DFT results

| crystal | system | theory | remark | result |
|---|---|---|---|---|
| gaseous NHtBu | name: tert-butylaminyl radical | ωB97M-V//ωB97X-D3(BJ) | not checked against measurements; spin-contaminated | IP_vert 9.75 eV |
| gaseous Si(tBu)Cl2 | name: (tert-butyl)dichlorosilicon | PBE0-D3(BJ)//ωB97X-D3(BJ) | not checked against measurements | IP_vert 8.09 eV; adiabatic ionization energy (AIE) 7.06 eV; EA_v 1.25 eV; vertical photodetachment energy of the anion 2.77 eV |
| gaseous Mn(OAc)2 | name: bis(acetato)manganese | PBE0-D3(BJ)//ωB97X-D3(BJ) | not checked against measurements | IP_vert 9.38 eV; adiabatic ionization energy (AIE) 7.88 eV |
| gaseous B(NCO)3 | name: tris(isocyanato)borane | r2SCAN-D4//ωB97X-D3(BJ) | not checked against measurements; an electronic state is unsure | IP_vert 10.70 eV |
| gaseous SeBr | name: selenium monobromide | r2SCAN-D4//ωB97X-D3(BJ) | not checked against measurements | IP_vert 9.07 eV; adiabatic ionization energy (AIE) 9.02 eV; EA_v 2.22 eV; adiabatic electron affinity (EA_a) 2.34 eV; vertical photodetachment energy of the anion 2.41 eV |
| gaseous SnI | name: tin monoiodide | B2GP-PLYP-D3(BJ)//ωB97X-D3(BJ) | not checked against measurements | IP_vert 6.94 eV; adiabatic ionization energy (AIE) 6.94 eV; adiabatic electron affinity (EA_a) 1.44 eV |
| gaseous SnH3(OMe) | name: trihydrido(methoxo)tin | ωB97M-V//ωB97X-D3(BJ) | not checked against measurements | IP_vert 9.82 eV; adiabatic ionization energy (AIE) 9.13 eV |
| gaseous WH4 | name: tungsten tetrahydride | ωB97M-V//ωB97X-D3(BJ) | not checked against measurements | IP_vert 8.93 eV; adiabatic ionization energy (AIE) 8.90 eV; EA_v 0.54 eV; adiabatic electron affinity (EA_a) 0.96 eV; vertical photodetachment energy of the anion 1.40 eV |
| gaseous TeHCl | name: chlorohydridotellurium | B2GP-PLYP-D3(BJ)//ωB97X-D3(BJ) | not checked against measurements | IP_vert 8.89 eV; adiabatic ionization energy (AIE) 8.86 eV; EA_v 0.60 eV; vertical photodetachment energy of the anion 2.64 eV |
| gaseous Al(OH)2 | name: dihydroxoaluminium | ωB97M-V//ωB97X-D3(BJ) | not checked against measurements | IP_vert 8.10 eV; EA_v 1.21 eV; adiabatic electron affinity (EA_a) 1.50 eV; vertical photodetachment energy of the anion 1.85 eV |
| gaseous AuMe(CO) | name: carbonyl(methyl)gold | CCSD(T)//ωB97X-D3(BJ) | not checked against measurements | IP_vert 9.64 eV; adiabatic ionization energy (AIE) 9.34 eV; adiabatic electron affinity (EA_a) 0.10 eV; vertical photodetachment energy of the anion 0.73 eV |
| gaseous GaMe(NEt2) | name: (diethylamido)(methyl)gallium | r2SCAN-D4//ωB97X-D3(BJ) | not checked against measurements | IP_vert 7.10 eV; adiabatic ionization energy (AIE) 5.71 eV; EA_v 0.62 eV; adiabatic electron affinity (EA_a) 1.19 eV; vertical photodetachment energy of the anion 1.51 eV |